Calculated properties

compound, space group, theory, result
ScTi3Sb4, "R-3m, #166", r2SCAN+rVV10, mass per unit volume 6.54 g/cm³; decomposition energy ΔE_d (compound minus competing phases) 80 meV atom⁻¹; E_coh per atom 4.40 eV/atom; density of states at the Fermi energy 0.66 per eV per atom
MnAlSi, P4/nmm, r2SCAN, total magnetic moment per atom 0.7 μB per atom
As2TeS2, "P2_1/c, #14", r2SCAN+rVV10, calculated band gap 1.2 eV
Pd7Ge, "Fm-3m, #225", r2SCAN, total magnetic moment per atom 0.0 μB per atom